Relaxed structures from a DFT study of interstitial Pt at the Frank partial of interstitial type in Si (Fd-3m)

They can include metastable forms and reference structures, such as a clean host or a free molecule. Learned potentials proposed many of the starting structures, and made any amorphous part.

The defect in the dipole's cell (PtSi624), relaxed in r2SCAN:
625
Lattice="20.0514 -20.3168 -0.0005 20.2121 20.3168 -0.0013 0 0 15.3992" pbc="T T T"
Si 25.353 -12.401 0.018
Si 18.649 -9.757 0.018
Si 14.115 -9.164 0.005
Si 20.897 -9.009 0.038
Si 14.133 -6.772 0.043
Si 25.555 6.799 0.043
Si 18.796 9.02 0.038
Si 25.575 9.189 0.004
Si 21.043 9.773 0.018
Si 14.341 12.389 0.01
Si 25.366 -10.06 0.055
Si 27.649 -9.535 0.099
Si 27.646 -7.156 0.109
Si 20.922 -6.658 0.077
Si 29.932 -6.662 0.07
Si 23.201 -5.971 0.096
Si 16.368 -5.9 0.067
Si 29.949 -4.307 0.079
Si 23.239 -3.592 0.134
Si 16.381 -3.52 0.118
Si 11.798 -2.814 0.121
Si 18.659 -2.739 0.128
Si 21.031 2.752 0.129
Si 27.879 2.867 0.108
Si 23.308 3.537 0.12
Si 16.449 3.601 0.14
Si 23.323 5.917 0.068
Si 16.493 5.977 0.098
Si 9.776 6.556 0.13
Si 18.77 6.669 0.079
Si 12.043 7.128 0.114
Si 12.043 9.505 0.091
Si 14.324 10.047 0.052
Si 25.521 -2.875 0.156
Si 18.708 -0.367 0.193
Si 20.982 0.379 0.193
Si 14.164 2.889 0.166
Si 9.756 4.16 0.176
Si 25.506 -0.449 0.277
Si 14.173 0.469 0.28
Si 11.913 -0.298 0.425
Si 27.748 0.366 0.385
Si 31.438 1.403 1.425
Si 8.3 -1.34 1.474
Si 6.013 -1.136 1.598
Si 33.747 -1.092 1.633
Si 33.712 1.168 1.569
Si 35.849 -1.944 1.736
Si 5.955 1.125 1.655
Si 3.846 1.955 1.739
Si 37.819 1.981 1.73
Si 22.087 18.35 1.733
Si 19.751 -19.147 1.75
Si 17.559 -15.995 1.837
Si 6.384 -4.766 1.842
Si 8.503 -3.635 1.841
Si 31.186 3.68 1.839
Si 33.309 4.793 1.839
Si 22.129 16.009 1.836
Si 19.94 19.158 1.751
Si 24.117 -16.063 1.869
Si 19.754 -15.205 1.855
Si 26.44 -13.256 1.943
Si 13.081 -13.2 1.869
Si 19.751 -12.874 1.898
Si 15.264 -12.228 1.889
Si 21.985 -12.149 1.919
Si 15.272 -9.871 1.926
Si 10.807 -9.572 1.893
Si 17.501 -9.017 1.947
Si 10.854 -7.194 1.889
Si 33.335 -4.746 1.88
Si 35.626 -4.245 1.86
Si 6.361 4.736 1.898
Si 28.836 7.219 1.891
Si 22.191 9.034 1.946
Si 28.884 9.597 1.893
Si 24.418 9.895 1.926
Si 17.705 12.153 1.916
Si 24.428 12.251 1.887
Si 19.938 12.884 1.897
Si 13.259 13.245 1.933
Si 26.612 13.226 1.867
Si 19.935 15.216 1.854
Si 28.739 -10.448 2.028
Si 22.005 -9.815 1.96
Si 24.279 -9.194 1.983
Si 31.014 -7.532 2.012
Si 24.3 -6.833 2.016
Si 17.519 -6.656 1.988
Si 26.576 -6.209 2.038
Si 12.976 -6.032 1.972
Si 19.781 -5.881 2.006
Si 12.966 -3.596 2.036
Si 19.813 -3.517 2.049
Si 28.899 -3.523 2.044
Si 15.226 -2.739 2.05
Si 19.878 3.53 2.05
Si 26.717 3.632 2.04
Si 19.912 5.894 2.007
Si 26.71 6.063 1.973
Si 13.108 6.198 2.044
Si 22.173 6.673 1.989
Si 15.387 6.823 2.02
Si 8.692 7.49 2.04
Si 15.41 9.186 1.983
Si 17.683 9.818 1.959
Si 10.961 10.415 2.021
Si 26.584 -3.797 2.077
Si 22.101 -2.784 2.066
Si 22.123 -0.407 2.126
Si 17.567 0.42 2.124
Si 17.592 2.797 2.067
Si 24.462 2.759 2.053
Si 10.791 3.153 2.135
Si 13.07 3.793 2.082
Si 15.302 -0.344 2.177
Si 24.387 0.363 2.184
Si 10.877 0.716 2.425
Si 28.762 -0.349 2.452
Pt 30.351 -1.987 3.065
Si 8.827 -0.071 3.336
Si 30.846 0.354 3.358
Si 5.036 -1.926 3.545
Si 34.659 1.943 3.54
Si 32.635 -1.57 3.592
Si 2.881 -1.158 3.648
Si 36.813 1.174 3.645
Si 7.155 1.594 3.575
Si 20.763 -18.343 3.679
Si 36.84 -1.14 3.664
Si 2.848 1.154 3.664
Si 18.926 18.355 3.681
Si 20.831 -16.001 3.775
Si 23.047 -15.264 3.797
Si 16.464 -15.227 3.768
Si 23.076 -12.951 3.841
Si 16.429 -12.905 3.81
Si 18.643 -12.098 3.827
Si 11.953 -10.23 3.819
Si 9.706 -6.54 3.804
Si 5.181 -4.215 3.757
Si 9.726 -4.151 3.789
Si 32.271 -3.892 3.799
Si 7.444 3.879 3.819
Si 29.962 4.177 3.802
Si 34.507 4.233 3.758
Si 29.983 6.566 3.808
Si 32.121 7.723 3.799
Si 27.737 10.254 3.819
Si 21.049 12.113 3.825
Si 27.782 12.617 3.797
Si 23.261 12.923 3.808
Si 16.615 12.958 3.838
Si 23.224 15.244 3.766
Si 16.639 15.273 3.792
Si 18.856 16.012 3.773
Si 25.356 -12.397 3.869
Si 25.37 -10.055 3.906
Si 18.649 -9.757 3.868
Si 27.655 -9.526 3.949
Si 14.115 -9.164 3.855
Si 20.897 -9.009 3.888
Si 14.133 -6.772 3.893
Si 20.924 -6.657 3.927
Si 23.204 -5.968 3.945
Si 16.368 -5.9 3.917
Si 23.322 5.918 3.919
Si 16.493 5.977 3.949
Si 18.771 6.669 3.929
Si 25.554 6.8 3.896
Si 18.796 9.02 3.888
Si 25.574 9.19 3.854
Si 12.042 9.508 3.949
Si 21.043 9.773 3.868
Si 14.323 10.051 3.906
Si 14.338 12.395 3.865
Si 27.656 -7.142 3.96
Si 29.948 -6.653 3.981
Si 23.249 -3.587 3.986
Si 16.381 -3.52 3.967
Si 25.535 -2.866 4.023
Si 11.798 -2.814 3.97
Si 18.659 -2.739 3.977
Si 18.707 -0.367 4.042
Si 20.98 0.38 4.043
Si 21.03 2.752 3.979
Si 14.164 2.889 4.016
Si 27.855 2.901 4.011
Si 23.306 3.538 3.971
Si 16.449 3.601 3.989
Si 9.756 4.16 4.026
Si 9.776 6.556 3.98
Si 12.042 7.13 3.966
Si 29.913 -4.293 4.05
Si 25.507 -0.438 4.149
Si 14.174 0.469 4.129
Si 11.913 -0.298 4.275
Si 27.726 0.431 4.34
Si 8.3 -1.34 5.323
Si 6.013 -1.136 5.447
Si 31.446 1.416 5.387
Si 5.955 1.125 5.505
Si 33.718 1.157 5.466
Si 19.751 -19.146 5.599
Si 35.851 -1.945 5.595
Si 33.742 -1.107 5.558
Si 3.846 1.955 5.589
Si 37.817 1.982 5.583
Si 22.088 18.351 5.582
Si 19.941 19.159 5.6
Si 24.117 -16.062 5.719
Si 17.56 -15.993 5.687
Si 19.755 -15.203 5.704
Si 13.084 -13.194 5.722
Si 19.753 -12.872 5.748
Si 15.267 -12.225 5.74
Si 10.807 -9.572 5.744
Si 10.854 -7.194 5.739
Si 6.384 -4.766 5.691
Si 35.621 -4.245 5.716
Si 8.503 -3.635 5.691
Si 31.194 3.7 5.712
Si 6.361 4.737 5.747
Si 33.317 4.801 5.697
Si 28.834 7.223 5.744
Si 28.883 9.599 5.744
Si 24.428 12.251 5.738
Si 19.938 12.885 5.746
Si 26.612 13.226 5.717
Si 19.934 15.216 5.702
Si 22.128 16.01 5.685
Si 26.441 -13.255 5.793
Si 21.988 -12.144 5.769
Si 15.274 -9.869 5.777
Si 22.009 -9.809 5.81
Si 24.285 -9.183 5.833
Si 17.502 -9.016 5.797
Si 17.519 -6.655 5.838
Si 12.976 -6.032 5.822
Si 33.324 -4.732 5.753
Si 26.701 6.082 5.838
Si 22.172 6.673 5.84
Si 22.191 9.035 5.797
Si 15.41 9.186 5.833
Si 17.683 9.818 5.809
Si 24.418 9.895 5.777
Si 17.705 12.154 5.766
Si 13.257 13.256 5.792
Si 28.74 -10.446 5.878
Si 31.017 -7.538 5.899
Si 24.309 -6.82 5.866
Si 26.59 -6.204 5.889
Si 19.781 -5.881 5.856
Si 26.613 -3.794 5.935
Si 12.966 -3.596 5.885
Si 19.812 -3.517 5.898
Si 22.099 -2.784 5.916
Si 15.226 -2.739 5.899
Si 17.592 2.796 5.917
Si 24.452 2.76 5.91
Si 19.878 3.53 5.9
Si 26.695 3.661 5.916
Si 13.07 3.794 5.932
Si 19.912 5.894 5.857
Si 13.108 6.199 5.896
Si 15.387 6.823 5.87
Si 8.693 7.492 5.89
Si 10.963 10.411 5.886
Si 28.887 -3.163 5.965
Si 22.11 -0.407 5.982
Si 15.303 -0.345 6.026
Si 17.567 0.42 5.974
Si 24.368 0.361 6.039
Si 10.791 3.153 5.985
Si 28.808 -0.695 6.26
Si 10.878 0.716 6.274
Si 8.828 -0.071 7.185
Si 30.853 0.09 7.186
Si 5.035 -1.926 7.394
Si 7.157 1.594 7.424
Si 34.681 1.95 7.41
Si 20.762 -18.342 7.529
Si 32.518 -1.583 7.452
Si 2.881 -1.158 7.497
Si 36.852 -1.142 7.518
Si 2.847 1.155 7.513
Si 36.828 1.172 7.505
Si 18.935 18.354 7.532
Si 20.831 -16 7.625
Si 23.048 -15.263 7.646
Si 16.471 -15.223 7.62
Si 5.18 -4.214 7.606
Si 9.726 -4.15 7.639
Si 34.516 4.238 7.612
Si 32.12 7.724 7.65
Si 27.782 12.618 7.647
Si 23.224 15.245 7.615
Si 16.642 15.272 7.644
Si 18.859 16.012 7.623
Si 16.432 -12.902 7.661
Si 23.078 -12.949 7.691
Si 25.357 -12.393 7.719
Si 18.645 -12.097 7.677
Si 11.953 -10.229 7.67
Si 18.649 -9.757 7.718
Si 14.114 -9.164 7.705
Si 20.898 -9.009 7.738
Si 14.133 -6.773 7.743
Si 9.706 -6.539 7.654
Si 32.239 -3.872 7.668
Si 7.444 3.879 7.669
Si 29.956 4.186 7.653
Si 29.98 6.572 7.661
Si 18.796 9.02 7.737
Si 25.572 9.196 7.711
Si 21.043 9.773 7.717
Si 27.736 10.255 7.67
Si 21.049 12.113 7.674
Si 14.341 12.397 7.717
Si 23.26 12.925 7.658
Si 16.617 12.958 7.689
Si 25.373 -10.05 7.755
Si 27.657 -9.523 7.798
Si 27.654 -7.14 7.812
Si 20.923 -6.658 7.777
Si 29.918 -6.562 7.814
Si 23.202 -5.97 7.795
Si 16.367 -5.9 7.767
Si 23.239 -3.593 7.839
Si 16.38 -3.521 7.817
Si 11.798 -2.814 7.82
Si 18.658 -2.739 7.827
Si 21.027 2.751 7.832
Si 27.886 2.841 7.822
Si 23.301 3.538 7.826
Si 16.448 3.601 7.839
Si 23.32 5.919 7.771
Si 16.493 5.976 7.798
Si 9.777 6.557 7.83
Si 18.77 6.669 7.778
Si 25.548 6.81 7.756
Si 12.044 7.127 7.82
Si 12.044 9.504 7.805
Si 14.324 10.052 7.756
Si 29.927 -4.159 7.861
Si 25.523 -2.881 7.867
Si 18.703 -0.367 7.895
Si 20.974 0.379 7.898
Si 14.164 2.887 7.865
Si 9.757 4.16 7.875
Si 25.513 -0.458 7.981
Si 14.173 0.467 7.978
Si 11.913 -0.299 8.124
Si 27.775 0.31 8.122
Si 8.301 -1.34 9.172
Si 31.388 1.357 9.174
Si 6.013 -1.136 9.297
Si 33.678 1.152 9.295
Si 35.844 -1.945 9.438
Si 33.735 -1.109 9.369
Si 5.957 1.125 9.353
Si 3.849 1.956 9.437
Si 37.826 1.982 9.439
Si 22.09 18.35 9.433
Si 19.757 -19.147 9.454
Si 17.564 -15.993 9.539
Si 6.384 -4.764 9.541
Si 8.503 -3.635 9.54
Si 31.186 3.654 9.545
Si 33.306 4.785 9.544
Si 22.13 16.009 9.535
Si 19.944 19.159 9.453
Si 24.118 -16.061 9.568
Si 19.758 -15.202 9.555
Si 26.442 -13.253 9.642
Si 13.079 -13.206 9.57
Si 19.755 -12.871 9.598
Si 15.263 -12.231 9.589
Si 21.989 -12.144 9.619
Si 15.271 -9.874 9.626
Si 10.806 -9.571 9.594
Si 17.5 -9.019 9.646
Si 10.854 -7.193 9.589
Si 33.328 -4.732 9.593
Si 35.623 -4.245 9.564
Si 6.362 4.738 9.597
Si 28.832 7.222 9.595
Si 22.19 9.036 9.647
Si 28.882 9.599 9.595
Si 24.414 9.902 9.629
Si 17.708 12.153 9.616
Si 24.426 12.256 9.589
Si 19.94 12.884 9.596
Si 26.611 13.228 9.567
Si 13.252 13.257 9.637
Si 19.936 15.215 9.552
Si 28.74 -10.443 9.727
Si 22.01 -9.808 9.66
Si 24.286 -9.182 9.683
Si 31.001 -7.497 9.724
Si 24.308 -6.818 9.717
Si 17.518 -6.657 9.688
Si 26.588 -6.2 9.74
Si 12.976 -6.032 9.671
Si 19.78 -5.882 9.705
Si 12.965 -3.596 9.735
Si 19.809 -3.519 9.748
Si 15.225 -2.739 9.749
Si 26.723 3.615 9.742
Si 19.91 5.894 9.707
Si 26.712 6.055 9.675
Si 13.111 6.19 9.743
Si 22.169 6.675 9.69
Si 15.387 6.822 9.719
Si 8.694 7.494 9.739
Si 15.412 9.185 9.681
Si 17.685 9.817 9.659
Si 10.956 10.437 9.722
Si 26.622 -3.79 9.778
Si 28.9 -3.147 9.824
Si 22.096 -2.787 9.766
Si 22.121 -0.41 9.826
Si 17.563 0.42 9.826
Si 17.589 2.796 9.768
Si 24.463 2.752 9.753
Si 10.79 3.152 9.835
Si 19.875 3.531 9.751
Si 13.071 3.788 9.781
Si 15.3 -0.345 9.877
Si 24.387 0.355 9.881
Si 28.813 -0.704 10.126
Si 10.877 0.715 10.124
Si 8.827 -0.072 11.036
Si 30.864 0.085 11.037
Si 5.038 -1.926 11.245
Si 34.653 1.938 11.245
Si 32.535 -1.583 11.287
Si 2.884 -1.158 11.348
Si 36.809 1.17 11.346
Si 7.155 1.594 11.274
Si 20.773 -18.342 11.378
Si 36.842 -1.143 11.364
Si 2.855 1.154 11.362
Si 18.928 18.354 11.379
Si 20.834 -16 11.475
Si 23.049 -15.262 11.497
Si 16.466 -15.228 11.468
Si 16.429 -12.906 11.51
Si 23.079 -12.949 11.54
Si 18.642 -12.099 11.526
Si 11.953 -10.231 11.519
Si 9.705 -6.539 11.504
Si 5.182 -4.215 11.457
Si 9.726 -4.15 11.489
Si 32.247 -3.872 11.514
Si 7.444 3.878 11.518
Si 29.964 4.169 11.494
Si 34.51 4.228 11.458
Si 29.984 6.561 11.505
Si 32.119 7.722 11.497
Si 27.734 10.258 11.518
Si 21.05 12.113 11.525
Si 27.781 12.62 11.496
Si 23.26 12.926 11.51
Si 16.617 12.956 11.535
Si 23.225 15.246 11.466
Si 16.645 15.27 11.491
Si 18.86 16.012 11.472
Si 25.358 -12.394 11.568
Si 25.372 -10.05 11.605
Si 18.648 -9.759 11.568
Si 27.657 -9.523 11.648
Si 14.114 -9.165 11.554
Si 20.896 -9.01 11.587
Si 14.132 -6.773 11.593
Si 20.921 -6.659 11.627
Si 23.2 -5.971 11.646
Si 16.367 -5.901 11.616
Si 23.321 5.917 11.617
Si 16.493 5.976 11.648
Si 18.77 6.669 11.629
Si 25.552 6.801 11.591
Si 18.796 9.02 11.588
Si 25.573 9.191 11.552
Si 12.043 9.501 11.634
Si 21.043 9.773 11.568
Si 14.323 10.05 11.602
Si 14.34 12.394 11.561
Si 27.654 -7.141 11.66
Si 29.92 -6.565 11.664
Si 29.935 -4.163 11.708
Si 23.24 -3.595 11.687
Si 16.379 -3.521 11.667
Si 25.526 -2.885 11.714
Si 11.798 -2.814 11.67
Si 18.656 -2.74 11.677
Si 18.705 -0.367 11.741
Si 20.979 0.378 11.741
Si 21.03 2.751 11.678
Si 27.891 2.831 11.677
Si 14.163 2.887 11.717
Si 23.306 3.536 11.668
Si 16.448 3.6 11.69
Si 9.756 4.16 11.725
Si 9.776 6.556 11.679
Si 12.043 7.125 11.659
Si 25.516 -0.462 11.833
Si 14.172 0.467 11.83
Si 11.912 -0.298 11.975
Si 27.779 0.302 11.984
Si 8.301 -1.34 13.023
Si 31.391 1.355 13.027
Si 6.013 -1.136 13.148
Si 33.68 1.144 13.148
Si 33.729 -1.12 13.222
Si 5.957 1.125 13.206
Si 19.759 -19.147 13.294
Si 35.841 -1.948 13.289
Si 3.848 1.955 13.289
Si 37.827 1.981 13.274
Si 22.09 18.35 13.281
Si 19.943 19.159 13.298
Si 24.117 -16.063 13.419
Si 17.562 -15.995 13.386
Si 19.756 -15.203 13.404
Si 13.078 -13.205 13.418
Si 19.753 -12.872 13.447
Si 15.262 -12.23 13.438
Si 10.806 -9.572 13.442
Si 10.854 -7.194 13.438
Si 6.384 -4.765 13.392
Si 33.334 -4.739 13.439
Si 35.627 -4.25 13.413
Si 8.503 -3.635 13.391
Si 31.188 3.653 13.395
Si 6.361 4.735 13.447
Si 33.305 4.787 13.39
Si 28.833 7.223 13.436
Si 28.882 9.6 13.44
Si 24.428 12.251 13.437
Si 19.939 12.884 13.445
Si 26.611 13.227 13.418
Si 19.937 15.215 13.401
Si 22.13 16.01 13.385
Si 26.44 -13.257 13.492
Si 21.988 -12.145 13.468
Si 15.271 -9.874 13.476
Si 22.008 -9.81 13.509
Si 24.284 -9.186 13.532
Si 17.5 -9.019 13.496
Si 31.015 -7.55 13.544
Si 17.517 -6.657 13.537
Si 12.976 -6.032 13.521
Si 26.708 6.065 13.516
Si 22.172 6.673 13.538
Si 22.191 9.034 13.496
Si 15.41 9.184 13.529
Si 17.683 9.818 13.508
Si 24.418 9.895 13.475
Si 17.706 12.153 13.465
Si 13.256 13.249 13.483
Si 28.738 -10.449 13.575
Si 24.305 -6.822 13.567
Si 26.585 -6.208 13.59
Si 19.779 -5.882 13.555
Si 26.617 -3.799 13.627
Si 12.965 -3.596 13.585
Si 19.809 -3.519 13.597
Si 22.095 -2.787 13.613
Si 15.226 -2.739 13.6
Si 17.592 2.796 13.617
Si 24.459 2.756 13.599
Si 19.879 3.53 13.599
Si 26.713 3.634 13.578
Si 13.069 3.793 13.631
Si 19.912 5.894 13.557
Si 13.108 6.198 13.592
Si 15.387 6.822 13.568
Si 8.691 7.489 13.589
Si 10.962 10.403 13.557
Si 28.898 -3.172 13.671
Si 22.117 -0.409 13.673
Si 15.302 -0.345 13.727
Si 17.568 0.42 13.674
Si 24.379 0.358 13.724
Si 10.79 3.153 13.685
Si 28.819 -0.719 13.989
Si 10.877 0.715 13.974
Si 8.828 -0.071 14.886
Si 30.865 0.078 14.883
Si 5.035 -1.926 15.095
Si 32.515 -1.6 15.135
Si 7.156 1.594 15.125
Si 34.686 1.954 15.07
Si 20.761 -18.344 15.228
Si 2.88 -1.158 15.198
Si 36.848 -1.144 15.208
Si 2.847 1.154 15.213
Si 36.83 1.17 15.187
Si 18.933 18.353 15.227
Si 20.829 -16.003 15.324
Si 23.046 -15.266 15.346
Si 16.468 -15.224 15.316
Si 5.18 -4.215 15.307
Si 9.726 -4.151 15.339
Si 29.959 4.186 15.336
Si 34.513 4.238 15.303
Si 32.12 7.724 15.346
Si 27.783 12.617 15.346
Si 23.224 15.244 15.316
Si 16.647 15.271 15.341
Si 18.862 16.011 15.321
Si 23.074 -12.954 15.39
Si 16.431 -12.903 15.359
Si 18.644 -12.098 15.376
Si 11.953 -10.229 15.368
Si 9.706 -6.54 15.354
Si 32.242 -3.893 15.358
Si 7.444 3.879 15.369
Si 29.981 6.572 15.35
Si 27.737 10.253 15.368
Si 21.049 12.113 15.375
Si 23.26 12.923 15.358
Si 16.616 12.956 15.386
